First-principles data

amorphous InGaZnO4 with 6.9 OH per nm², reaction O-SnBr3* + H2O → O-SnBr2(OH)* + HBr (co-reactant's ligand exchange; following O-H* + SnBr4 → O-SnBr3* + HBr; the grafted Sn is bonded to two O of the surface), 1.16 nm² cell by transition-state theory on ωB97M-V//r2SCAN+rVV10 (remark: r2SCAN+rVV10 missed its lab check on barriers; a lower path may exist; one patch of a glass that a learned potential made; the barrier may be largely the molecule's release from another site; the products lie above the transition state; the saddle may be that of another motion) -> log10 of the rate of crossing the barrier in s⁻¹ (from the gas at 1 Torr, per free site, 200 °C) -3.5, log10 of the rate of crossing the barrier in s⁻¹ (from the gas at 1 Torr, per free site, 300 °C) -2.3, log10 of the rate of crossing the barrier in s⁻¹ (from the gas at 1 Torr, per free site, 400 °C) -1.5, log10 of the rate constant of crossing the barrier in s⁻¹ (from the adsorbed state, 100 °C) -6.7, log10 of the rate constant of crossing the barrier in s⁻¹ (from the adsorbed state, 200 °C) -2.3, log10 of the rate constant of crossing the barrier in s⁻¹ (from the adsorbed state, 300 °C) 0.6
zinc-blende AsGa in #216, interstitial molybdenum atom (Mo(i)), optimal growth conditions for doping, Mo at -0.13 eV on a chemical-potential scale where the pure element is 0 by r2SCAN with HSE06 band edges (remark: a lower state may be missing; not checked against measurements) -> formation energy with Fermi level at valence band top (charge +2) 2.80 eV, formation energy with Fermi level at valence band top (charge +1) 3.13 eV, formation energy with Fermi level at valence band top (charge 0) 3.89 eV, formation energy with Fermi level in mid gap 3.81 eV
NiSi in Pnma, randomly placed P atoms on Si sites, 3.1 per 100 lattice sites, or 6% of the Si sites, atoms at rest, averaged over directions by r2SCAN + Kubo-Greenwood on PBEsol geometries (remark: not checked against measurements; the extrapolation to zero broadening is over 20% unsure) -> residual resistivity 7.1 μΩ cm, residual resistivity per defect concentration 2.3 μΩ cm per % of sites
adlayer of IrCp on Ir(111), A = 1.61 nm² by r2SCAN+rVV10//rev-vdW-DF2 (remark: not checked against measurements; at best metastable in rev-vdW-DF2; a forced packing, past saturation; lies above a mixture of thinner and denser layers in rev-vdW-DF2) -> mean formation energy per adsorbate (5.0 per nm², against Ir(s), CH4(g) and H2(g)) 6.43 eV
Cu native-oxide surrogate, Cu2O(100) with 5.6 bridging OH per square nanometer, reaction O-H* + MoCl5 → O-MoCl4* + HCl at a full inhibitor layer of (dimethylamino)trimethylsilane (bound by SiMe3(NMe2) + H* → SiC3H9* + C2H7N; 2.8 per nm²), supercell area of 1.43 nm² by HSE06-D3(BJ)//r2SCAN+rVV10 (remark: not checked against measurements) -> reaction energy (from the separated reactants to the separated products) 0.41 eV
reaction CoCp(CO)2* → Co(CO)2* + (Cp)* on Si-terminated CoSi2(111) by rev-vdW-DF2 (remark: this method missed its lab check; DFT didn't follow the whole path) -> activation barrier from the adsorbed reactant 0.69 eV, energy of the transition state relative to the gas-phase reactant -0.64 eV
N_O with an additional F near the a-SiO2/a-InGaZnO4 interface, model 2, 1.5 Å deep in a-InGaZnO4, measured from interface 1 by HSE06 hybrid DFT (remark: one site in one model; includes a wider rearrangement of the stack; not checked against measurements) -> binding energy (positive if bound) relative to interstitial F 7.0 Å into the amorphous InGaZnO4 (Fermi level at mid-gap of amorphous InGaZnO4) 1.39 eV, binding energy (positive if bound) relative to interstitial F 7.0 Å into the amorphous InGaZnO4 (Fermi level at the CBM of amorphous InGaZnO4) 0.41 eV
the gas-phase reaction ZrF4(NHMe2) → ZrF4 + HNMe2 by CCSD(T)//PBE0-D3(BJ) (remark: not checked against measurements) -> bond dissociation enthalpy at 298 K 115.7 kJ/mol
clean Cu(111), reaction MoO2Cl2 → MoO2Cl* + Cl* at a full inhibitor layer of pyridine (bound by pyridine → C5H4N* + ½ H2; 4.7 per nm²), less one molecule per cell,, 10 Pa gas pressure, 1.48 nm² cell by transition-state theory on rev-vdW-DF2//r2SCAN+rVV10 (remark: not checked against measurements; the inhibitors move aside, over an unknown barrier; with estimated vibrations) -> Arrhenius activation energy of the reaction from the adsorbed state (400 °C) 0.43 eV, log10 of the rate constant of the reaction from the adsorbed state in s⁻¹ (400 °C) 10.0, log10 of the reverse rate constant in s⁻¹ (400 °C) 7.9, log10 of the forward rate per site in s⁻¹, ignoring the reverse reaction (400 °C) 4.0
free-standing HfO2 slab (parent phase: polar orthorhombic Pca21, orientation: (111), cation layers: 5), polarization along c, HCl adsorbed on both sides, 3 per side per 45 Å² surface cell by PBEsol on r2SCAN+rVV10 geometries (remark: not checked against measurements; includes the effect of the field from its faces' net charge) -> excess energy per surface area (mean of both faces, relative to the crystal and free HCl at 0 K) 0.035 J/m², energy relative to the bulk monoclinic (P21/c) phase and free HCl at 0 K 69.7 meV per cation, energy change from the bare film (per HCl taken up, negative if favorable) -1.296 eV
gaseous TaHCl4, name: tetrachlorohydridotantalum by PBE0-D3(BJ)//ωB97X-D3(BJ) (remark: not checked against measurements) -> vertical ionization energy 10.54 eV, adiabatic ionization energy 9.44 eV, vertical electron affinity 1.77 eV, adiabatic electron affinity 2.09 eV, anion vertical detachment energy 2.57 eV
zinc-blende Si0.5Ge0.5, vacant silicon site adjacent to silicon-site carbon (Va(Si)–C(Si)), ordered alloy, total magnetic moment 0 μB for q = 0 and 1 μB for q = -1 by HSE06 hybrid DFT (remark: the same atoms are lower as another defect; the spin is unsure) -> transition level above valence band (0/-1) 0.46 eV, transition level below conduction band (0/-1) 0.63 eV
gas-phase dissociation Mo(CO)3(CNMe)⁺ → Mo(CO)3⁺ + CNMe, CNMe: methyl isocyanide by ωB97M-V//ωB97X-D3(BJ) (remark: not checked against measurements; far from the other functionals) -> dissociation energy at 0 K 2.49 eV
HfI4 adsorbed on amorphous SiO2 with 2.1 OSiMe3 and 2.1 OH per nm², molecularly adsorbed at 0.69 per nm² by r2SCAN+rVV10 (remark: distant slab atoms move, so it may depend on the cell's size; one small patch, and a learned potential made the glass; the surface is metastable, as it has a lower form) -> deformation energy of the surface 0.73 eV, deformation energy of the adsorbate 1.06 eV, interaction energy of the deformed adsorbate and surface -3.10 eV, nonlocal dispersion term of the adsorption energy -0.85 eV, zero-point energy change on adsorption 0.02 eV, highest harmonic wavenumber of the adsorbate 189 cm-1
amorphous Si3N4 with 4.3 NH2 and 4.3 NH per nm², tricarbonyl(trimethylenemethane)ruthenium adsorbed on a full inhibitor layer of trichloro(propyl)silane (bound by Si(nPr)Cl3 + H* → SiC3H7Cl2* + HCl; 2.6 per nm²), less one molecule per cell,, 1.16 nm² cell by HSE06-D3(BJ)//r2SCAN+rVV10 (remark: not checked against measurements; one patch of a glass that a learned potential made; the slab has a lower form) -> molecular adsorption energy (negative if bound) -0.54 eV
gas-phase reaction Ta(NtBu)(NEt2)3 + HF → Ta(NtBu)F(NEt2)2 + HNEt2 by ωB97M-V//PBE0-D3(BJ) (remark: not checked against measurements; the reactants first form a complex; the barrier from the reactants' complex may be much higher) -> activation enthalpy at 298 K (one step, from separated reactants) -33.3 kJ/mol, Gibbs energy of activation at 298 K and 1 bar (one step, from separated reactants) 14 kJ/mol, Gibbs energy of activation at 500 K and 1 bar (one step, from separated reactants) 46 kJ/mol, Gibbs energy of activation at 700 K and 1 bar (one step, from separated reactants) 78 kJ/mol
elementary step SiBr2Cl* → SiBr2* + Cl* on Si-terminated MoSi2(10-11) (hexagonal phase) by rev-vdW-DF2 (remark: the surface itself rearranges) -> Cl-Si distance in the transition state (breaking bond) 2.80 Å, magnitude of the transition state's imaginary frequency (rigid slab) 114 cm-1, net Bader charge on the adsorbate in the transition state -0.68 e, zero-point correction to the forward barrier -0.02 eV
3C-SiC in F-43m, Pb on C's site, neutral by r2SCAN meta-GGA -> displacement of Pb from the lattice site 0.00 Å
gas-phase dissociative ionization e⁻ + ZnMe2(PMe3) → ZnMe2 + PMe3⁺ + 2 e⁻ by B2GP-PLYP-D3(BJ)//ωB97X-D3(BJ) (remark: not checked against measurements) -> thermochemical threshold energy at 0 K 7.98 eV
polar orthorhombic Hf0.5Zr0.5O2 (space group 29) with cation-site Ca at 3.12% and compensating O vacancies on 1.56% of the O sublattice, (001)-oriented film at +3% epitaxial strain, biaxial, one Zr16Hf15CaO63 special quasirandom structure, uniform switching in which polar layers become spacers and vice versa by r2SCAN+rVV10 (remark: this method missed its lab check; the path passes a structure below both polar states; real films switch at far lower fields) -> intrinsic coercive field from the path's steepest slope (forward) 35.4 MV/cm, intrinsic coercive field from the path's steepest slope (backward) 24.0 MV/cm
clean (101) surface of anatase TiO2, etch step CH3Cl(g) → CH3 (on 1 O) + Cl (on 1 Ti) (CH3Cl breaking its C-Cl bond), cell area 1.16 nm² by transition-state theory on rev-vdW-DF2//r2SCAN+rVV10 (remark: not checked against measurements) -> log10 of the rate of crossing the barrier in s⁻¹ (from the gas at 1 Torr, per free site, 25 °C) -16.3, log10 of the rate of crossing the barrier in s⁻¹ (from the gas at 1 Torr, per free site, 250 °C) -8.6, log10 of the rate of crossing the barrier in s⁻¹ (from the gas at 1 Torr, per free site, 600 °C) -4.3, log10 of the rate constant of crossing the barrier in s⁻¹ (from the adsorbed state, 25 °C) -13.5, log10 of the rate constant of crossing the barrier in s⁻¹ (from the adsorbed state, 250 °C) -2.6, log10 of the rate constant of crossing the barrier in s⁻¹ (from the adsorbed state, 600 °C) 3.2
gas-phase protolysis MoO2Br2 + (CH3)3CNH2 → MoO2((CH3)3CNH)Br + HBr by PW6B95-D3(BJ)//ωB97X-D3(BJ) (remark: the same calculation in ωB97M-V missed its lab check on transition metals' reaction enthalpies) -> reaction enthalpy at 298 K 20.8 kJ/mol
L21 InPt2Sc, r2SCAN-relaxed structure by r2SCAN + Boltzmann transport with a constant relaxation time (remark: this method missed its lab check on Hall coefficients for a constant mean free path; the lattice has imaginary phonons at 295 K in one or more functionals) -> ordinary weak-field Hall coefficient at 295 K (negative if electron-like) 0.374 ×10⁻¹⁰ m³/C
free-standing (01-11) film of 6 cation layers cut from hexagonal (P-3m1) La2O3, Miller indices referred to a 3.9 × 3.9 × 6.1 Å cell, 2×1 surface cell, 1 H2O adsorbed per 55 Å² cell on each surface by PBEsol on r2SCAN+rVV10 geometries (remark: not checked against measurements; sensitive to the arrangement of H) -> magnitude of the difference between its faces' vacuum levels 0.00 eV